First-principles data

At the DFT (r2SCAN) level, hexagonal LaPd [P63/mmc] shows an energy of formation of -0.78 eV/atom. In the lab, LaPd (Cmcm) shows a formation enthalpy of -150 kJ/mol (298 K, high temperature calorimetry).
At the MS2 level, tetragonal BaPd2Sb2 [I4/mmm] (remark: doubtful: it includes the strain energy of another functional's geometry) shows an energy of formation of -0.84 eV/atom.
According to PET-OMat-S (machine-learned potential), rhombohedral PdHg6 [R-3m] has an energy of formation of 0.04 eV/atom.
At the hybrid DFT (HSE06) level, Rb3KIn4Bi4H4 [R3m] shows an energy of formation of -0.27 eV/atom.
At the MACE-MPA-0 (machine-learned potential) level, tetragonal MnCoPd2Pt8 [I4mm] shows an energy of formation of -0.09 eV/atom.
According to DFT (r2SCAN), trigonal SrCa2Te3 [P-3m1] has an energy of formation of -1.96 eV/atom.
At the r²SCAN+rVV10 level, trigonal HgSnSeTe [P3m1] shows an energy of formation of -0.15 eV/atom.
At the DFT (r2SCAN) level, monoclinic Li2MnBr5 [Cm] (remark: doubtful: it includes the strain energy of another functional's geometry) shows an energy of formation of -1.44 eV/atom.
According to PET-OMat-S (machine-learned potential), BaMoSe3 [P63/mmc] has an energy of formation of -1.02 eV/atom.
According to PET-OMat-S (machine-learned potential), tetragonal MgScBi [P4/nmm] has an energy of formation of -0.37 eV/atom.
According to hybrid DFT (HSE06), monoclinic FrK2AgAu2P2 [C2/m] has an energy of formation of -0.47 eV/atom.
According to DFT (PBEsol), rhombohedral ScCsSe2 [R-3m] has an energy of formation of -1.61 eV/atom.
At the DFT (r2SCAN) level, trigonal ordered Cd0.625Hg0.375S [P3m1] (P3m1-ordered, unlike-pair fraction 12%) shows an energy of formation of -0.57 eV/atom.
According to r²SCAN+D3(BJ), triclinic C12H10Cl2HgN2O4 [P-1] has an energy of formation of -0.40 eV/atom.
At the DFT (r2SCAN) level, rhombohedral Al5N2PAs2 [R3m] shows an energy of formation of -0.65 eV/atom.
According to DFT (PBEsol), Fe3Co2Al3 [R3m] has an energy of formation of -0.37 eV/atom.